{"formula": "WZ gallium arsenide(10-10)", "case": "13.8 Å thick film", "xc": "HSE06@PBE", "E_vac − E_VBM [eV]": 5.21, "experiment": "GaAs (F-43m): ionisation energy = 5.5 eV (photoemission threshold)"}
{"formula": "indium monotelluride", "case": "freestanding sheet", "xc": "r²SCAN+rVV10", "E_vac − E_VBM [eV]": 5.72}